Calculated properties

compound & space group & system & functional & remark & result \\
\hline
monoclinic (P21/c) HfO2 with In on 12.5% of the cation sites and Nb on 12.5% of the cation sites & - & stress-free, one quasi-random Hf24In4Nb4O64 cell & r2SCAN+rVV10 & - & density 9.324 g/cm³; effective polar phonon frequency 335 cm-1 \\
Sc-doped wurtzite AlN with Sc on 33.3% of cation sites & - & stress-free, one quasi-random Al32Sc16N48 cell & r2SCAN+rVV10 & - & density 3.390 g/cm³; effective polar phonon frequency (perpendicular to c) 614 cm-1; effective polar phonon frequency (along c) 494 cm-1 \\
Sc-doped polar orthorhombic HfO₂ (Pca2₁) with Sc on 12.5% of cation sites and charge-compensating vacancies on 3.12% of O sites & - & (111) film at 0% biaxial strain, one quasi-random Hf28Sc4O62 cell & r2SCAN+rVV10 & - & density 9.658 g/cm³; effective polar phonon frequency 303 cm-1 \\
polar orthorhombic (Pca2_1) ZrO₂, Al on 12.5% of cation sites, Ge on 6.25% of cation sites, compensating O vacancies on 3.12% of O sites & - & stress-free, one quasi-random Zr26Al4Ge2O62 cell & r2SCAN+rVV10 & the polar phase is strongly distorted & density 5.621 g/cm³; effective polar phonon frequency 289 cm-1 \\
t-Hf₀.₅Zr₀.₅O₂:Ca (P42/nmc) with 3.12% Ca on the cation sublattice and 1.56% charge-compensating V_O on the O sublattice & - & clamped to the polar phase's (111) plane at +1% biaxial strain, in its own lowest orientation, one quasi-random Zr16Hf15CaO63 cell & r2SCAN+rVV10 & - & density 8.006 g/cm³; effective polar phonon frequency 165 cm-1 \\
polar o-phase Hf₀.₅Zr₀.₅O₂ (Pca2_1) doped with Y on 6.25% of cation sites, with 1.56% of the O sites vacant for charge compensation and a further 3.12% vacant uncompensated & - & stress-free, one quasi-random Hf15Zr15Y2O61 cell & r2SCAN+rVV10 & - & density 7.997 g/cm³; effective polar phonon frequency 304 cm-1 \\
elemental tantalum (Ta) & Im-3m, No. 229 & randomly distributed B interstitials, 3.0 per 100 lattice sites & PBEsol & - & density 16.9 g/cm³; volume change from the perfect crystal with as many sites (uncertain by 0.5 points or more) 1.7 % \\
monoclinic (P21/c) ZrO2 with Ca on 9.38% of the cation sites and compensating vacancies on 4.69% of the O sites & - & stress-free, one quasi-random Zr29Ca3O61 cell & r2SCAN+rVV10 & - & density 5.470 g/cm³; effective polar phonon frequency 340 cm-1 \\
solid-state ZrCl₄ & - & chain structure, space group P2/c, 2 formula units per primitive cell & rev-vdW-DF2 & - & density 2.818 g/cm³; lattice constant along the unique axis 7.379 Å; lowest optical phonon wavenumber at Γ 43 cm-1 \\
polar orthorhombic (Pca21) Hf0.25Zr0.75O2 with uncompensated vacancies on 4.69% of the O sites & - & stress-free, one quasi-random Zr24Hf8O61 cell & r2SCAN+rVV10 & - & density 7.115 g/cm³; effective polar phonon frequency 316 cm-1 \\
tetragonal (P42/nmc) HfO2 with Ca on 3.12% of the cation sites and compensating vacancies on 1.56% of the O sites & - & clamped to the polar phase's (111) plane at -3% biaxial strain, in its own lowest orientation, one quasi-random Hf31CaO63 cell & r2SCAN+rVV10 & the tetragonal cell is distorted, and is tetragonal only on average & density 10.063 g/cm³; effective polar phonon frequency 278 cm-1 \\
wurtzite GaN with In on 16.7% of the cation sites & - & (0001) film at -2% biaxial strain, one quasi-random Ga40In8N48 cell & r2SCAN+rVV10 & - & density 6.540 g/cm³; effective polar phonon frequency (perpendicular to c) 561 cm-1; effective polar phonon frequency (along c) 534 cm-1 \\